DFT results

Crystal & Space group & Method & Result \\
\hline
CuCrS2 & R3m & r²SCAN+rVV10 & noncollinear (NCL) energy gain ΔE vs. the lowest collinear (CL) state 0.0 meV per magnetic atom; energy gain of noncollinear order at fixed geometry 0.0 meV per magnetic atom; noncoplanar stabilization energy relative to the most stable coplanar or collinear spin configuration 0.0 meV per magnetic atom; E(trial's own order) − E(lowest order found, collinear or not) 0.0 meV per magnetic atom; net magnetisation per magnetic atom with non-collinear spins allowed 0.00 μB; magnetization allowing for noncollinear spins 0.00 T \\
Ca2Mn5Al3 & I4/mmm & DFT (LDA) & noncollinear (NCL) energy gain ΔE vs. the lowest collinear (CL) state 50.6 meV per magnetic atom; energy gain of noncollinear order at fixed geometry 52.4 meV per magnetic atom; noncoplanar stabilization energy relative to the most stable coplanar or collinear spin configuration 0.0 meV per magnetic atom; E(trial's own order) − E(lowest order found, collinear or not) 66.0 meV per magnetic atom; relative spin angle θ for the closest neighbors that are not collinear 131 degrees; net magnetisation per magnetic atom with non-collinear spins allowed 1.09 μB \\
MnFe2O4 & Imma & r²SCAN+U & noncollinear (NCL) energy gain ΔE vs. the lowest collinear (CL) state 0.0 meV per magnetic atom; energy gain of noncollinear order at fixed geometry 0.0 meV per magnetic atom; noncoplanar stabilization energy relative to the most stable coplanar or collinear spin configuration 0.0 meV per magnetic atom; E(trial's own order) − E(lowest order found, collinear or not) 0.0 meV per magnetic atom; net magnetisation per magnetic atom with non-collinear spins allowed 1.67 μB; magnetization allowing for noncollinear spins 0.76 T \\
antiperovskite Mn3IrN & - & DFT (r2SCAN) & noncollinear (NCL) energy gain ΔE vs. the lowest collinear (CL) state 0.0 meV per magnetic atom; energy gain of noncollinear order at fixed geometry 0.0 meV per magnetic atom; noncoplanar stabilization energy relative to the most stable coplanar or collinear spin configuration 0.0 meV per magnetic atom; E(trial's own order) − E(lowest order found, collinear or not) 29.9 meV per magnetic atom; net magnetisation per magnetic atom with non-collinear spins allowed 0.00 μB; magnetization allowing for noncollinear spins 0.00 T \\
KCu2Mo2Cl9 & P-6 & DFT (r2SCAN) & noncollinear (NCL) energy gain ΔE vs. the lowest collinear (CL) state 0.0 meV per magnetic atom; energy gain of noncollinear order at fixed geometry 0.0 meV per magnetic atom; noncoplanar stabilization energy relative to the most stable coplanar or collinear spin configuration 0.0 meV per magnetic atom; E(trial's own order) − E(lowest order found, collinear or not) 0.0 meV per magnetic atom; net magnetisation per magnetic atom with non-collinear spins allowed 0.00 μB; magnetization allowing for noncollinear spins 0.00 T \\
LiMn3O2(BO3) & Ama2 & r²SCAN+U & noncollinear (NCL) energy gain ΔE vs. the lowest collinear (CL) state 3.8 meV per magnetic atom; energy gain of noncollinear order at fixed geometry 2.2 meV per magnetic atom; E(trial's own order) − E(lowest order found, collinear or not) 3.8 meV per magnetic atom; E_FM − E_min (minimum over collinear and non-collinear orders) 111 meV per magnetic atom \\
L12 Mn3Ge & Pm-3m & DFT (r2SCAN) & noncollinear (NCL) energy gain ΔE vs. the lowest collinear (CL) state 94.7 meV per magnetic atom; energy gain of noncollinear order at fixed geometry 113.4 meV per magnetic atom; E(trial's own order) − E(lowest order found, collinear or not) 123.6 meV per magnetic atom; relative spin angle θ for the closest neighbors that are not collinear 108 degrees; net magnetisation per magnetic atom with non-collinear spins allowed 1.23 μB; magnetization allowing for noncollinear spins 0.77 T \\
NiMn2Cr2Se6 & R-3 & DFT (r2SCAN) & noncollinear (NCL) energy gain ΔE vs. the lowest collinear (CL) state 0.0 meV per magnetic atom; energy gain of noncollinear order at fixed geometry 0.0 meV per magnetic atom; noncoplanar stabilization energy relative to the most stable coplanar or collinear spin configuration 0.0 meV per magnetic atom; E(trial's own order) − E(lowest order found, collinear or not) 0.0 meV per magnetic atom; net magnetisation per magnetic atom with non-collinear spins allowed 2.80 μB; magnetization allowing for noncollinear spins 0.76 T \\
Fe3V2O8 & C2/m & DFT (r2SCAN) & noncollinear (NCL) energy gain ΔE vs. the lowest collinear (CL) state 0.0 meV per magnetic atom; energy gain of noncollinear order at fixed geometry 0.0 meV per magnetic atom; noncoplanar stabilization energy relative to the most stable coplanar or collinear spin configuration 0.0 meV per magnetic atom; E(trial's own order) − E(lowest order found, collinear or not) 0.0 meV per magnetic atom; net magnetisation per magnetic atom with non-collinear spins allowed 4.00 μB; magnetization allowing for noncollinear spins 0.99 T \\
Mn2Ir4ZnGa & P4/mmm & DFT (r2SCAN) & noncollinear (NCL) energy gain ΔE vs. the lowest collinear (CL) state 0.0 meV per magnetic atom; energy gain of noncollinear order at fixed geometry 0.0 meV per magnetic atom; noncoplanar stabilization energy relative to the most stable coplanar or collinear spin configuration 0.0 meV per magnetic atom; E(trial's own order) − E(lowest order found, collinear or not) 0.0 meV per magnetic atom; net magnetisation per magnetic atom with non-collinear spins allowed 0.00 μB; magnetization allowing for noncollinear spins 0.00 T \\
spinel MgV2O4 & - & DFT (r2SCAN) & noncollinear (NCL) energy gain ΔE vs. the lowest collinear (CL) state 0.0 meV per magnetic atom; energy gain of noncollinear order at fixed geometry 0.0 meV per magnetic atom; noncoplanar stabilization energy relative to the most stable coplanar or collinear spin configuration 0.0 meV per magnetic atom; E(trial's own order) − E(lowest order found, collinear or not) 0.0 meV per magnetic atom; net magnetisation per magnetic atom with non-collinear spins allowed 0.00 μB; magnetization allowing for noncollinear spins 0.00 T \\
Na4Mn3Si2O9 & P-62m & r²SCAN+U & noncollinear (NCL) energy gain ΔE vs. the lowest collinear (CL) state 9.0 meV per magnetic atom; energy gain of noncollinear order at fixed geometry 11.8 meV per magnetic atom; noncoplanar stabilization energy relative to the most stable coplanar or collinear spin configuration 0.0 meV per magnetic atom; E(trial's own order) − E(lowest order found, collinear or not) 9.0 meV per magnetic atom; relative spin angle θ for the closest neighbors that are not collinear 120 degrees; net magnetisation per magnetic atom with non-collinear spins allowed 0.00 μB \\